Simulation summary

Ga₂NAs (P3m1, #156), (112̄0) biaxial strain, ε = +1.5% | N12 | softest optical mode frequency at q = 0 (negative if unstable): 53.05 1/cm
Ti₆Ga₂As (P6̄2m, #189) | PET-OMAD-S (machine-learned potential) | softest optical mode frequency at q = 0 (negative if unstable): 102.4 1/cm